First-principles data

According to LDA, Ni3Sn2Sb [P4/mmm] (remark: doubtful) has a density of states within about 0.2 eV of the Fermi level of 0.458 states/eV per atom.

At the GGA-PBEsol level, LaIrPdSb2 [P4/nmm] shows a density of states within about 0.2 eV of the Fermi level of 0.411 states/eV per atom.

According to OFR2, AlV4Mo5 [P4/mmm] has a density of states within about 0.2 eV of the Fermi level of 1.049 states/eV per atom.

At the r²SCAN level, V2CrC6 [P6/mmm] (on the lattice of V2CrB6) shows a density of states within about 0.2 eV of the Fermi level of 0.624 states/eV per atom, a spin polarisation near the Fermi level of 52.62 % and a largest spin moment on one atom of 2.264 μB.

According to mBEEF, RuCu2 [P-3m1] has a density of states within about 0.2 eV of the Fermi level of 0.752 states/eV per atom and a mean Fermi velocity of 4.595 10⁵ m/s.

At the LAK level, AgLaPt2Al2 [P-3m1] (on the lattice of MgLaPt2Al2) shows a density of states within about 0.2 eV of the Fermi level of 0.517 states/eV per atom.

At the HISS level, Ti5Mo4Ni [P4/mmm] shows a density of states within about 0.2 eV of the Fermi level of 0.990 states/eV per atom.

According to HSE06, ZrVCu2Sn4 [P4mm] has a density of states within about 0.2 eV of the Fermi level of 0.250 states/eV per atom.

According to BEEF-vdW, MgGa [C2/m] has a density of states within about 0.2 eV of the Fermi level of 0.385 states/eV per atom and a mean Fermi velocity of 10.71 10⁵ m/s.

According to HSE12s, ZnCu2Ag [P4/mmm] has a density of states within about 0.2 eV of the Fermi level of 0.224 states/eV per atom, a mean Fermi velocity of 13.58 10⁵ m/s, a shear modulus (Hill average) of 36.85 GPa, a Young's modulus (Hill average) of 98.41 GPa, an elastic constant C11 of 124.4 GPa and an elastic constant C12 of 86.66 GPa.

At the r²SCAN level, Ni4BiSn2Sb [I4/mmm] shows a density of states within about 0.2 eV of the Fermi level of 0.632 states/eV per atom.

At the optPBE-vdW level, ZrTa2SiC4 [R3m] shows a density of states within about 0.2 eV of the Fermi level of 0.212 states/eV per atom.